DFT results

Mg₂HgZn₃Te₆ (space group P3m1) / GGA-PBEsol / elastic constant C13: 27.83 GPa / elastic constant C33: 77.65 GPa / elastic constant C44: 13.26 GPa / ν_VRH: 0.331 / longitudinal wave velocity of the polycrystalline aggregate: 3.444 km s⁻¹ / polycrystalline transverse sound velocity: 1.730 km s⁻¹
TaNiCu (space group P6̄m2) / GGA-PBEsol / elastic constant C13: 119.7 GPa / elastic constant C33: 398.5 GPa / elastic constant C44: 57.93 GPa / Drude plasma energy ħω_p averaged over directions: 5.725 eV / free-carrier plasma energy in the ab plane: 5.251 eV / Drude ħω_p (c-axis component): 6.573 eV